{"formula": "CsGeSbBr6", "sg": "P312", "xc": "PET-OMAD-S (machine-learned potential)", "remark": "without LO-TO splitting", "highest Γ-point phonon frequency [cm-1]": 188}
{"formula": "3R delafossite YCuO2", "case": "-2% biaxial strain in the (11-20) plane", "xc": "DFT (r2SCAN)", "relative change in the (11-20) interplanar spacing [%]": 1.796}
{"formula": "BaSrF2Br2", "sg": "P4mm, #99", "xc": "DFT (r2SCAN)", "remark": "without LO-TO splitting", "highest Γ-point phonon frequency [cm-1]": 278}
{"formula": "KNaAu2Te2", "sg": "Amm2, #38", "xc": "DFT (r2SCAN)", "E_form [eV atom⁻¹]": -0.7}
{"formula": "YZrZn4", "sg": "F-43m, #216", "xc": "PET-MAD-S 1.6 (machine-learned potential)", "polycrystalline shear modulus in the Voigt-Reuss-Hill approximation [GPa]": 52.42, "E_Hill [GPa]": 130.2, "second-order elastic constant C11 [GPa]": 154.1, "second-order elastic constant C12 [GPa]": 48.89, "second-order elastic constant C44 [GPa]": 52.30, "Poisson's ratio (Voigt–Reuss–Hill average)": 0.242}
{"formula": "half-Heusler HfIrSb", "xc": "DFT (r2SCAN)", "volume per atom [A^3/atom]": 21}
{"formula": "Ba3SrNb2O9", "sg": "P-3m1", "case": "-4.5% biaxial strain in the (10-10) plane", "xc": "SCAN0", "theoretical E_g [eV]": 5.4}
{"formula": "Hf2MoPd", "sg": "P4/mmm, #123", "xc": "MACE-MPA-0 (machine-learned potential)", "E_form [eV atom⁻¹]": -0.5}
{"formula": "HfSnPtSe6", "sg": "R3, #146", "xc": "r2SCAN+D3(BJ)", "a [angstrom]": 6.474, "cell length c [angstrom]": 18.48, "calculated density [g/cm^3]": 7.176, "average nearest-neighbor distance [angstrom]": 2.567, "minimum first-shell coordination distance d_min of Hf [angstrom]": 2.682, "d_max from Hf to its first coordination shell [angstrom]": 2.692}
{"formula": "VAl", "sg": "P2_1/m, #11", "xc": "MS-B86bl", "density of states within about 0.2 eV of the Fermi energy [states/eV per atom]": 0.654, "average Fermi velocity [10⁵ m/s]": 2.714}
{"formula": "Mg5Hg2S6Se", "sg": "Imm2, #44", "xc": "PET-OMat-S (machine-learned potential)", "polycrystalline shear modulus in the Voigt-Reuss-Hill approximation [GPa]": 17.34, "E_Hill [GPa]": 46.74, "Poisson's ratio (Voigt–Reuss–Hill average)": 0.348, "longitudinal wave velocity of the polycrystalline aggregate [km/s]": 4.413, "polycrystalline transverse sound velocity [km/s]": 2.131, "θ_D from the mean sound velocity [K]": 245.0}
{"formula": "NaSrScF6", "sg": "P312, #149", "xc": "optB88-vdW", "minimum optical phonon frequency ω_min at the Γ point (imaginary modes negative) [cm-1]": 58.34}
{"formula": "CsLiPtF6", "sg": "P312, #149", "xc": "hybrid DFT (HSE06)", "theoretical E_g [eV]": 4.9}
{"formula": "Ru2CO", "sg": "R3m, #160", "xc": "DFT (LDA)", "E_form [eV atom⁻¹]": 0.1}
{"formula": "ZrGeO4", "sg": "Cmmm", "case": "+0.8% biaxial strain in the (010) plane", "xc": "SevenNet-0 (machine-learned potential)", "energy relative to the unstrained structure [meV atom⁻¹]": 2.459, "average in-plane stress (tensile positive) [GPa]": 4.215}
{"formula": "Li2ZnGeTe4", "sg": "I-4, #82", "xc": "DFT-PBEsol", "remark": "without LO-TO splitting", "highest Γ-point phonon frequency [cm-1]": 345}
{"formula": "Sc2SnSe", "sg": "R-3m, #166", "xc": "DFT-PBEsol", "volume per atom [A^3/atom]": 22}
{"formula": "Ag2ZnSn", "sg": "I-4m2, #119", "xc": "hybrid DFT (HSE06)", "remark": "doubtful: it includes the strain energy of another functional's geometry", "E_form [eV atom⁻¹]": 0.0}
{"formula": "CdZn4S3Te2", "sg": "R3m, #160", "xc": "DFT-PBEsol", "effective mass of electrons [m0]": 0.11}
{"formula": "TaAl3", "sg": "P6_3/mmc, #194", "xc": "DFT (LDA)", "remark": "doubtful: it includes the strain energy of another functional's geometry", "E_form [eV atom⁻¹]": -0.1, "lab value": "TaAl3 (I4/mmm): formation enthalpy -95.3 kJ/mol (298 K, Knudsen effusion mass spectrometry)"}
{"formula": "Ag4SiGeS6", "sg": "Cm, #8", "xc": "DFT (r2SCAN)", "a [angstrom]": 7.107, "length of lattice vector b [angstrom]": 11.62, "cell length c [angstrom]": 7.110, "calculated density [g/cm^3]": 4.622, "average nearest-neighbor distance [angstrom]": 2.284, "β (conventional cell) [degrees]": 117.5}
{"formula": "KLi2Sb", "sg": "Fm-3m, #225", "xc": "SevenNet-l3i5 (machine-learned potential)", "E_form [eV atom⁻¹]": -0.5}
{"formula": "InBr3", "sg": "C2/m, #12", "xc": "HSE06+D3", "avg. distance from In to its 6 NNs [angstrom]": 2.688}
{"formula": "HfV2O4", "sg": "Imma, #74", "xc": "DFT-PBEsol", "remark": "without LO-TO splitting", "highest Γ-point phonon frequency [cm-1]": 671}
{"formula": "SrMgZnAl2", "sg": "Imm2", "xc": "SevenNet-l3i5 (machine-learned potential)", "polycrystalline shear modulus in the Voigt-Reuss-Hill approximation [GPa]": 19.48, "E_Hill [GPa]": 50.79, "Poisson's ratio (Voigt–Reuss–Hill average)": 0.304, "longitudinal wave velocity of the polycrystalline aggregate [km/s]": 4.543, "polycrystalline transverse sound velocity [km/s]": 2.412, "θ_D from the mean sound velocity [K]": 282.4}
{"formula": "SnSiGe2", "sg": "P3m1, #156", "case": "at 1.5 GPa", "xc": "MS2", "density of states within about 0.2 eV of the Fermi energy [states/eV per atom]": 0.046}
{"formula": "Na6OTe2", "sg": "P-3m1, #164", "xc": "SOGGA11-X", "theoretical minimum vertical band gap [eV]": 4.073}
{"formula": "Si2C3", "sg": "C2/m", "xc": "GW (G0W0 from r2SCAN)", "theoretical E_g [eV]": 1.6}
{"formula": "Ba3Ca", "sg": "Pm-3m, #221", "case": "on the lattice of Ba3Sr", "xc": "hybrid DFT (HSE06)", "theoretical E_g [eV]": 0.0}
{"formula": "Mn5HgS2Te4", "sg": "P3m1, #156", "xc": "PBEsol+DMFT", "remark": "not the ground state", "largest persistent d-electron local moment in the paramagnet [μB]": 4.846, "max. d-shell μ_inst [μB]": 4.862}
{"formula": "RbNa2Bi", "sg": "Fm-3m", "xc": "DFT-PBEsol", "remark": "without LO-TO splitting", "highest Γ-point phonon frequency [cm-1]": 135}
{"formula": "Nb5Cu", "sg": "Cmmm, #65", "case": "on the lattice of V5Cu", "xc": "DFT-PBEsol", "minimum optical phonon frequency ω_min at the Γ point (imaginary modes negative) [cm-1]": 138.1}